Formula  System  Theory  Remark  Result
α-cristobalite SiO2(101) with 4.9 single silanols per nm²  band of the symmetric C-H stretch of CH3 bonded to O (one mode per cell) at the reacting site after the step O-HfCl3* + MeOH → O-HfCl2(OMe)* + HCl (earlier: HfCl4 binds at O-H and loses Cl as HCl), 1.6 nm² cell  PBEsol  such values missed their lab check in r2SCAN+rVV10; the product may have lower forms  band position (harmonic approximation) 2926 cm⁻¹
aminated m-HfO₂(001) surface, with 3.8 nm⁻² bridging NH₂ and 3.8 nm⁻² bridging OH  recoil ejection of Hf from the surface, Hf kicked along the outward surface normal, bonded by 5 Hf-O and 1 Hf-N bonds, 2.15 Å beneath the topmost atom, 1.06 nm² supercell, T = 0 K  r2SCAN  -  ⟨d(Hf-O)⟩ to the surface before the kick 2.08 angstrom; Hf–N internuclear separation for the bond holding it to the surface before the recoil is applied 2.20 angstrom; q_Bader of the kicked Hf (before the kick) 2.56 e; mean Bader charge ⟨q_N⟩ of its bonding partners before the recoil -1.41 e; mean Bader charge ⟨q_O⟩ of its bonding partners before the recoil -1.32 e